Formula & Space group & Case & measured & Theory & Result \\
\hline
L12 Fe3Pt & Pm-3m & under biaxial strain of +1.2% in the (001) plane & - & PBEsol & ρ 11.95 g/cc; average nearest-neighbor distance 2.599 angstrom; minimum first-shell coordination distance d_min of Fe 2.599 angstrom; longest Fe–neighbour distance in the first coordination sphere 2.639 angstrom; strain perpendicular to the (001) plane -1.877 % \\
gold & Im-3m & - & Au (ccp, Fm-3m): density = 19.32 g/cm³ (293 K) & PBEsol & ρ 19.20 g/cc; average nearest-neighbor distance 2.807 angstrom; cell length a 3.242 angstrom; average Au-site bond length (8 nearest neighbors) 2.807 angstrom \\
Ag6 Ga1 Sb1 & P-6m2 & - & - & PBE & ρ 9.260 g/cc; average nearest-neighbor distance 2.947 angstrom; cell length a 5.993 angstrom; unit-cell edge length c 4.835 angstrom; average Ag-site bond length (12 nearest neighbors) 2.984 angstrom \\
Ga1 O3 Y1 & C2/m & - & - & r²SCAN & ρ 5.489 g/cc; average nearest-neighbor distance 2.014 angstrom; cell length a 11.41 angstrom; length of lattice vector b 3.250 angstrom; unit-cell edge length c 6.949 angstrom; lattice angle β of the conventional cell 104.0 ° \\
AuCu2Pt & F-43m & - & - & PBE & ρ 14.63 g/cc; average nearest-neighbor distance 2.675 angstrom; cell length a 6.177 angstrom; average Pt-site bond length (8 nearest neighbors) 2.675 angstrom \\
AlTaO4 & Cmc21 & - & AlTaO4 (alumotantite, Pbcn): density = 7.47 g/cm³ & PBEsol & ρ 6.342 g/cc; average nearest-neighbor distance 1.841 angstrom; cell length a 3.625 angstrom; length of lattice vector b 15.95 angstrom; unit-cell edge length c 4.927 angstrom; average Al-site bond length (7 nearest neighbors) 2.216 angstrom \\
Ge1 O6 W1 Zn2 & R3 & - & - & PBE & ρ 6.414 g/cc; average nearest-neighbor distance 1.918 angstrom; cell length a 5.373 angstrom; unit-cell edge length c 15.01 angstrom; average W-site bond length (6 nearest neighbors) 1.987 angstrom \\
VMo2Si6 & Fmmm & - & - & PBE & ρ 5.659 g/cc; average nearest-neighbor distance 2.593 angstrom; cell length a 4.528 angstrom; length of lattice vector b 7.864 angstrom; unit-cell edge length c 13.56 angstrom; average Mo-site bond length (10 nearest neighbors) 2.618 angstrom \\
calcium chloride & Fm-3m & - & CaCl2 (Pnnm): density = 2.15 g/cm³ (given as specific gravity) & PBE & ρ 2.400 g/cc; average nearest-neighbor distance 2.922 angstrom; cell length a 6.748 angstrom; average Ca-site bond length (8 nearest neighbors) 2.922 angstrom \\
C1 O1 Pb1 Si1 & P3m1 & - & - & rev-vdW-DF2 & ρ 7.506 g/cc; average nearest-neighbor distance 1.944 angstrom; cell length a 3.205 angstrom; unit-cell edge length c 6.549 angstrom; average Si-site bond length (4 nearest neighbors) 1.852 angstrom \\
Al2 Cu1 Ir1 & P3m1 & - & - & PBEsol & ρ 9.127 g/cc; average nearest-neighbor distance 2.515 angstrom; cell length a 2.811 angstrom; unit-cell edge length c 8.232 angstrom; average Ir-site bond length (12 nearest neighbors) 2.699 angstrom \\
Al1 B1 Ga2 N4 & Pm & - & - & PBE & ρ 4.887 g/cc; average nearest-neighbor distance 1.755 angstrom; cell length a 4.933 angstrom; length of lattice vector b 3.038 angstrom; unit-cell edge length c 5.290 angstrom; lattice angle β of the conventional cell 90.18 ° \\
B5 N6 Sc1 & R32 & - & - & PBE+D3(BJ) & ρ 2.667 g/cc; average nearest-neighbor distance 1.508 angstrom; cell length a 4.624 angstrom; unit-cell edge length c 18.47 angstrom; average Sc-site bond length (3 nearest neighbors) 1.951 angstrom \\
cubic perovskite barium zirconate & - & -2.4% [110] uniaxial strain & unstrained BaZrO3 (cubic, Pm-3m): density = 6.26 g/cm³ (theoretical density) & PBEsol & ρ 6.311 g/cc; average nearest-neighbor distance 2.247 angstrom; minimum first-shell coordination distance d_min of Zr 2.080 angstrom; longest Zr–neighbour distance in the first coordination sphere 2.104 angstrom; average strain perpendicular to the loading direction 0.652 % \\
CrFeBi2 & P-3m1 & - & - & PBEsol & ρ 10.78 g/cc; average nearest-neighbor distance 2.721 angstrom; cell length a 4.131 angstrom; unit-cell edge length c 5.482 angstrom; average Bi-site bond length (6 nearest neighbors) 2.751 angstrom \\
Ga3AlN2As2 & P3m1 & - & - & PBEsol & ρ 5.258 g/cc; average nearest-neighbor distance 2.087 angstrom; cell length a 3.544 angstrom; unit-cell edge length c 12.02 angstrom; average N-site bond length (4 nearest neighbors) 2.062 angstrom \\